| Crystal | Case | Theory | Remark | Molecular E_ads, negative for exothermic adsorption [eV] |
|---|---|---|---|---|
| bare tungsten(110) | tricarbonyl(cycloheptatriene)molybdenum adsorbed on a full inhibitor layer of trimethoxy(propyl)silane (bound by Si(nPr)(OMe)3 → SiC5H13O2* + CH2O* + ½ H2; 2.0 per nm²), 1.48 nm² of surface per supercell | r2SCAN+rVV10 | not checked against measurements | -0.88 |
| a-Si3N4 surface bearing 4.3 NH2 groups and 4.3 NH groups per nm² | MoCl5 adsorbed on a full inhibitor layer of benzenethiol (bound by PhSH + NH2* → C6H5S* + NH3; 3.4 per nm²), 1.16 nm² of surface per supercell | HSE06-D3(BJ)//r2SCAN+rVV10 | not checked against measurements; one patch of a glass that a learned potential made; the slab has a lower form | -0.63 |
| methylated amorphous SiO2 (a model of SiOCH), with 2.8 Si-CH3 and 1.4 OH per nm² | dicarbonyl(cyclopentadienyl)(ethyl)ruthenium adsorbed on a full inhibitor layer of bis(dimethylamino)dimethylsilane (bound by SiMe2(NMe2)2 + H* → SiC4H12N* + C2H7N; 0.7 per nm²), 1.45 nm² cell | r2SCAN+rVV10 | not checked against measurements; one patch of a glass that a learned potential made; the slab may have a lower form | -0.66 |
| bare TiN(100) | 1,3-dimethylimidazol-2-ylidene adsorbed, 1.16 nm² cell | r2SCAN+rVV10 | not checked against measurements | -1.58 |